| formula | symmetry | system | theory | remark | result |
|---|---|---|---|---|---|
| ordered RuSi0.5Ge0.5 | No. 164 | superlattice, 3/3 stacking | rSCAN | doubtful: it includes the strain energy of another functional's geometry | formation enthalpy -0.4 eV/atom |
| Sb2SSe2 | - | two-dimensional (2D) nanosheet, bilayer, 180° twist, Se on top of S | DFT (LDA) | - | IP 5.3 eV |